Task: estimate the r²SCAN result for Hf<sub>5</sub>VC<sub>3</sub> [#12].
Answer: maximum on-site magnetic moment 0.77 μB, saturation magnetisation μ_0M_s 0.00 T, spin polarization ratio at the Fermi energy (absolute value) 0.00 % and energy of the lowest non-ferromagnetic order relative to the ferromagnetic state -23 meV per magnetic atom

Q: What does HSE give for Zr<sub>3</sub>SiO<sub>8</sub> [#121]?
A: The theoretical minimum vertical gap between the valence and conduction bands is 5.86 eV.

Q: What does r2SCAN+rVV10 give for monoclinic bismuth scandate (010) covered by cubic BaNbO<sub>3</sub> (110)?
A: The minimum interfacial distance is 1.88 angstrom.

Task: estimate the r2SCAN+rVV10 result for Pnma YF3(010) on F-43m AlSb(110).
Answer: work of separation per unit area 0.473 J/m², minimum interfacial distance 1.79 angstrom and interface dipole Δ -1.32 eV